When β-palladium hydride is calculated with PBE0, the C$_{44}$ is 68.5 GPa and the C$_{66}$ is 68.5 GPa.
When C15 ZrMo$_2$ (space group No. 227) is calculated with r²SCAN, the C$_{44}$ is 67.0 GPa and the C$_{66}$ is 67.0 GPa.
We ran r²SCAN on α-silver gallium oxide (space group No. 166) and found that its C$_{44}$ is 13.6 GPa and its C$_{66}$ is 81.0 GPa.
We ran r²SCAN on manganese orthosilicate (Mn$_2$SiO$_4$) (space group No. 62) and found that its C$_{44}$ is 50.2 GPa and its C$_{66}$ is 40.3 GPa.
We ran r²SCAN on beta1-trinickel silicide and found that its C$_{44}$ is 152 GPa and its C$_{66}$ is 152 GPa.